Computed values

When Ag1 F4 K2 Na1 (space group P2/m) is calculated with r²SCAN, the hull distance is 41 meV atom⁻¹, the crystal binding energy relative to isolated atoms is 3.60 eV/atom and the density ρ is 3.70 g cm⁻³.